[r2SCAN-D4//ωB97X-D3(BJ)] gaseous AsMe2(NEt2), name: (diethylamino)dimethylarsine (remark: not checked against measurements): vertical IE = 7.55 eV, IP_ad = 6.86 eV
[PBEsol on rescaled r2SCAN geometries] Al₃Ir intermetallic in P6₃/mmc, #194, isolated 1.93 nm thick (0001) slab, 15 atomic layers, both faces Al-terminated and cut 1.32 Å above the next Al/Ir layer: N(EF) = 0.291 states/(eV atom)
[r²SCAN] β-Si₃N₄, carbon at the silicon position adjacent to germanium at the silicon position, net spin 0 μB at charge -2 and 1 μB at charge -3, in a metastable form at charge -2 (remark: one charge is never the lowest (negative U); one vibration describes it poorly; such values missed their lab check): mean number of phonons emitted (Huang–Rhys factor) on relaxing in charge state -2 from the charge -3 geometry = 23, accepting-mode phonon energy ħΩ for charge state -2, along the -2/-3 configuration coordinate = 56 meV, accepting-mode phonon energy ħΩ for charge state -3, along the -2/-3 configuration coordinate = 51 meV, photoluminescence linewidth at 0 K for recombination of a valence-band hole with the defect in charge state -3 = 0.41 eV
[rev-vdW-DF2] BH₂(ad) on an Ir(111) slab preloaded with 1.9 acac ligands per nm², 1.61 nm² cell, acac: acetylacetonate (remark: this method missed its lab check on clean surfaces): formation energy with BH₃(g) and H₂(g) as reference states = -2.18 eV
[r2SCAN+rVV10 with HSE06 band edges] ordered GeSe₀.₂₅S₀.₇₅ in P1̄, #2, copper interstitial defect, an ordered alloy (remark: a lower state may be missing; less sure for a partly filled d or f shell): (-/+) charge transition level above the VBM = 1.10 eV, (-/+) charge transition level below the CBM = 0.52 eV
[r2SCAN+rVV10] amorphous HfOF2, reaction Hf(HCOO)3* + F* → Hf vacancy + HfF(HCOO)3(g) at a top Hf atom (originally bonded to 6 F), 1.39 nm² cell (remark: not checked against measurements; one site of one small amorphous model): desorption energy of the volatile etch product = 4.19 eV
[PBE0-D3(BJ) on r2SCAN+rVV10 geometries] organosilica glass (SiCOH) with equimolar CH3 and Si (model composition Si₂₂C₂₂O₃₃H₆₆), reaction Si-CH3 + H2S → Si-SH + CH4 of one molecule with one Si-CH3 bond, at one 1.85 Å bond picked as typical, with the attacked Si bonded to 3 O and 1 C, and the leaving C to 3 H and 1 Si at angles of 110°, 111° and 112° to the bond (remark: the glass is a bond-switching model): computed zone-centre energy gap of the cell prior to the molecule's arrival = 7.65 eV, computed zone-center band gap of the supercell with the intact molecule next to the reaction site = 6.65 eV, computed gamma-point energy gap of the simulation cell at the TS geometry = 5.54 eV, computed cell bandgap at the Γ point after the reaction = 6.91 eV
[r²SCAN] amorphous gallium-zinc oxide (5:1 Ga:Zn), Ga atom (bonded to 4 O; 2.66 Å from the defect) at interstitial H (charge -1; as H on metal; nearest metals Ga at 1.7 Å, Ga at 1.9 Å, Ga at 2.7 Å, Ga at 3.3 Å and Ga at 3.4 Å) (remark: such values missed their lab check; a learned potential made the glass; usually not the lowest form at this charge): gallium-71 quadrupolar coupling C_Q = 17.4 MHz, electric field gradient asymmetry parameter = 0.52
[HSE06] ferroelectric orthorhombic HfO₂, aluminum at the hafnium position adjacent to an oxygen-site vacancy, charge +2, spin 1/2, on the O site with 4 Hf at a mean 2.18 Å, about C1 symmetry, nucleus: O with 3 Hf at 2.05 to 2.25 Å, 2.62 Å from the atom with the most spin (remark: the electron may be partly the host's own): ¹⁷O isotropic hyperfine coupling constant = -15.2 MHz, uniaxial hyperfine constant b of the oxygen-17 nucleus (A∥ = a + 2b) = -10.7 MHz, oxygen-17 quadrupole coupling constant (QCC) = 1.78 MHz, asymmetry parameter η = 0.56, net unpaired spin inside the atomic Voronoi polyhedron = 0.061 electrons, l = 0 projected spin population in the atom's PAW sphere = 0.002 electrons
[rev-vdW-DF2] atom of iodine bound to the silicon-terminated (111) face of NiSi₂ already covered with 7.8 CO units per square nanometer, 1.15 nm² cell (remark: an adsorbed state may be short-lived; the layer has a lower arrangement that the search missed; the layer is metastable): shortest interfacial I–Si bond, adsorbate I to surface Si = 2.53 Å
[HSE06 ΔSCF on r2SCAN+rVV10 geometries] hydroxylated wurtzite ZnO(0001), with 5.6 bridging OH per nm², surface O atom (bonded to 2 Zn, and to Zn of the adsorbate; 0.2 Å above the adsorbate-free surface's top heavy atom) beside the adsorbed product of the step O-ZnMe* + H2O → O-Zn(OH)* + CH4 (earlier: ZnMe2 binds at O-H and loses Me as CH4), coverage 0.92 per nm² (remark: its lab check passed, but had no case like this; the slab has an unscreened polarization field; the slab's own field lowers the top's lines by roughly 0.2 eV against the substrate's; the product may have lower forms): O 1s BE (vs. E_vac of the adsorbate-free surface, one-point calibration to experiment) = 532.46 eV, O 1s binding energy shift relative to the substrate peak = -0.65 eV
[ωB97M-V with measured sublimation enthalpies and rev-vdW-DF2's formation energy of the solid] reaction Co(acac)3(g) + 3/2 SiH3Cl(g) → CoSi(s) + 21/8 CH3CHCHC(CH3)O(g) + 1/2 SiHCl3(g) + 3/2 CO2(g) + 3/8 CO(g) + 2 H2(g), acac: acetylacetonate (remark: this method missed its lab check): 298 K reaction enthalpy = -0.15 eV
[r2SCAN molecular dynamics] α-cristobalite SiO₂(101) at a coverage of 4.9 Cl/nm², recoil ejection of SiCl from the surface, kick along the outward normal to the group SiCl as a whole, which has 3 Si-O bonds to the surface and whose Si lies 1.88 Å below the highest atom, 1.63 nm² cell at 0 K (remark: not checked against measurements): est. post-escape outward K.E. of SiCl (recoil energy 43.57 eV) = 22.32 eV, est. post-escape outward K.E. of SiCl (recoil energy 54.25 eV) = 34.44 eV
[TASK] O vacancy with 2 added F atoms near the monoclinic HfO₂(001)/amorphous SiO₂ interface, 5.9 Å into the monoclinic HfO2 from interface 1 (remark: one site in one model; its depth differs with its charge; the same calculation in HSE06 missed its lab check): defect level (+1/0) measured from the valence band edge of monoclinic HfO₂ = 0.60 eV, defect level (0/-1) measured from the valence band edge of monoclinic HfO₂ = 5.34 eV, defect level (-1/-2) measured from the valence band edge of monoclinic HfO₂ = 5.46 eV
[HSE06] Mg3CdTe4 in P-43m, Hf on Cd's site, an ordered alloy: highest stable charge state = 2 e, lowest thermodynamically stable charge state = 0.00 e
[TASK] near-interface N_O in an a-HfO₂/a-InGa₃Zn₂O₈ stack, 2.3 Å into the amorphous InGa3Zn2O8 from interface 1 (remark: one site in one model; the glass itself may hold the carrier; includes a wider rearrangement of the stack; its depth differs with its charge; the same calculation in HSE06 missed its lab check): +5/+4 trap level above the valence band edge of amorphous InGa₃Zn₂O₈ = 0.19 eV
[HSE06] oxygen vacancy near the a-ZrO₂/a-SiO₂ interface, 0.3 Å into the amorphous SiO2 from interface 2, at a site bonded to 1 Si + 2 Zr (remark: one site in one model; a metastable level; this method missed its lab check; includes rebonding): vertical charge transition level above the VBM of amorphous ZrO₂ (charge +1 → 0) = 4.77 eV, E(q = 0, geometry of q = +1) − E(q = 0, relaxed geometry) = 1.66 eV, vertical charge transition level above the VBM of amorphous ZrO₂ (charge 0 → +1) = 1.34 eV, E(q = +1, geometry of q = 0) − E(q = +1, relaxed geometry) = 1.77 eV, ΔQ (+1/0) = 5.6 amu^½ Å
[HISS] interstitial nitrogen near the interface of SiO₂ on Si₃N₄, 1.1 Å into the amorphous SiO2 from interface 2, bonded to 1 N + 1 Si at charge +1, bonded to 3 Si at charge -3 (remark: one site in one model; its depth differs with its charge; the same calculation in HSE06 missed its lab check): defect effective U parameter centered on charge state 0 = -0.19 eV
[ωB97M-V/C-PCM//B3LYP-D4] Si-Si bond rupture of SiHF-Si under attack by water (with help from NH₃) in aqueous solution, on an edge of a ten-atom cage of silicon with H caps, as on a (100) face (cluster model), 3 further explicit waters, etchant at 1 mol/L, associative path (remark: this method missed its lab check; the change with temperature is unreliable): lg(k/s⁻¹) per bond from Eyring theory at 80 °C and c(etchant) = 1 mol/L = 6.3
[HSE06 + one-dimensional multiphonon theory] rock-salt MgO, hafnium at the magnesium position, net spin 1 μB at charge +1 and 2 μB at charge 0 (remark: from an extrapolated curve; other routes probably dominate; such values missed their lab check badly, and real capture can be far faster): direct nonradiative multiphonon electron capture cross section at T = 300 K, initial charge state +1 = 7.6e-21 cm², direct nonradiative multiphonon electron capture cross section at T = 150 K, initial charge state +1 = 2.6e-21 cm², direct nonradiative multiphonon electron capture cross section at T = 450 K, initial charge state +1 = 2.4e-20 cm², Cn (300 K, direct multiphonon capture, defect charge q = +1 before capture) = 1.5e-13 cm³/s, activation energy of the electron capture cross-section near 300 K, charge state +1 = 0.07 eV
[rev-vdW-DF2//r2SCAN+rVV10] clean Si(001)-2×1, reaction Si(SiH3)4(g) → Si(SiH3)3* + SiH3* (dissociative adsorption; the two halves go to facing atoms of two dimer rows) at whichever two nearby dimer atoms give the lowest path (bare Si and bare Si), 2.36 nm² cell (remark: not checked against measurements): precursor-state adsorption energy before reaction (negative = bound) = -0.84 eV, reaction energy at the most stable site found, from separated reactants to product = -2.87 eV
[ωB97M-V//r2SCAN+rVV10] hydroxylated hexagonal La₂O₃(0001) (10.0 OH nm⁻²), reaction O-H* + InMe3 → O-InMe2* + CH4 (first ligand exchange), 1.20 nm² cell (remark: r2SCAN+rVV10 missed its lab check on barriers; other bonds change too): Eb,rev referenced to the adsorbed products = 1.34 eV
[r2SCAN+rVV10 on rescaled r2SCAN geometries] zirconium silicide ZrSi₂ in Cmcm, #63, phosphorus hopping between interstitial positions, at rest P takes a site of Si and pushes that atom out (remark: not checked against measurements; a lower path may have been missed): activation barrier for 3D migration neglecting zero-point vibrational energy = 2.72 eV, 3D diffusion barrier with r2SCAN zero-point correction = 2.73 eV
[DD-r2SCAN] HfZrO4 in Pc, Rh on Hf's site, net spin 1 μB at charge -4 and 0 μB at charge -5, in a metastable form at charge -5 (remark: it has rearranged away from the named sites; one charge is never the lowest (negative U)): ΔQ (-4/-5) = 3.58 amu^½ Å, maximum displacement of any atom between the q = -4 and q = -5 geometries = 0.24 Å
[TASK on r2SCAN+rVV10 geometries] tetragonal (P4mm) PbZr₀.₅Ti₀.₅O₃(001) sandwiched between short-circuited Ir(001) electrodes, 17 cation planes thick, ending in (Zr,Ti)O2, ordered alloy, fcc Ir strained to fit the film, abrupt single-domain model (remark: the same calculation in r2SCAN+rVV10 missed its lab check; carriers spilled into the film in r2SCAN+rVV10, so barriers and fields reflect a pinned band edge, not the interface; includes any change in the interface's bonding): n-type SBH difference between polarization states (away from minus toward the electrode) = 1.46 eV
[r²SCAN] F-43m phase of ZnTe with P-for-Te substitution at 6.25% of the Te positions (doping level 1.1×10²¹ cm⁻³), periodic array of neutral dopants, at the undoped r2SCAN+rVV10 lattice, site symmetry -43m (remark: not checked against measurements): average first-shell distance around phosphorus = 2.327 Å, P displacement from the substitutional site = 0.00 Å, average first-nearest-neighbor (1NN) distance at the host site prior to substitution = 2.633 Å
[DD-RSH-CAM] Ge4Se3S in P-1, Sn on S's site, an ordered alloy (remark: a charge may not be stable): (2+/4+) charge transition level above the VBM = 0.21 eV, (2+/4+) charge transition level below the CBM = 1.20 eV
[ωB97M-V/C-PCM//B3LYP-D4] SiH₂(NH₂)-H + HO₂⁻ reaction in water oxidizing the Si-H bond (cluster model of hydrogen-rich nitride or polysilazane), 3 further explicit waters, etchant at 1 mol/L, multistep oxidation (remark: this method missed its lab check): ΔG of the reactant complex vs. separated reactants (25 °C) = 16.6 kJ mol⁻¹, free energy of intermediate 1 (adduct) at 25 °C with respect to the separated reactants = 10.5 kJ mol⁻¹, TS2 free energy referenced to the free reactants (H-transfer step, T = 25 °C) = 19.9 kJ mol⁻¹, Gibbs free energy of the second intermediate (adduct) relative to the separated reactants at 25 °C = -17.2 kJ mol⁻¹, G(TS3, Si-O forming) − G(separated reactants) at 25 °C = 27.3 kJ mol⁻¹, ΔG(INT3, adduct) vs. separated reactants at 25 °C = -10.8 kJ mol⁻¹
[LAK on r2SCAN geometries] O-doped AlP (F-43m, 7.6×10²⁰ cm⁻³, 3.12% of P sites substituted), periodic array of neutral dopants, at the undoped r2SCAN lattice, site symmetry 3m, no spin-orbit coupling (remark: not checked against measurements): net magnetic moment per dopant = 1 μB, local magnetization on O = 0.07 μB, local magnetic moment on the neighbors of O = 0.19 μB
[rev-vdW-DF2] *SiHF → *SiF + *H on the Co/Si-terminated CoSi₂(110) facet: length of the breaking Si-H bond in the transition state = 2.30 Å, magnitude of the imaginary vibrational wavenumber at the saddle point, slab kept rigid = 373 1/cm, total net Bader charge of the adsorbed species in the TS geometry = 0.05 e, zero-point energy contribution to the forward activation barrier = -0.06 eV
[TASK] Ga on Hf's site near the interface of amorphous HfO2 on amorphous In3GaZn2O8, 1.2 Å into the amorphous HfO2 from interface 2, at a site bonded to 6 O (remark: one site in one model; involves a charge at which the stack's own anions bond to each other; the same calculation in HSE06 missed its lab check): +1/-1 trap level above the valence band edge of amorphous In₃GaZn₂O₈ = 0.57 eV
[PW6B95-D3(BJ)//ωB97X-D3(BJ)] pre-reaction complex of the gas-phase protolysis MoCl₃F + HF → MoCl₂F₂ + HCl, triplet (remark: not checked against measurements): H − H(separated reactants) at 298 K = -26.9 kJ mol⁻¹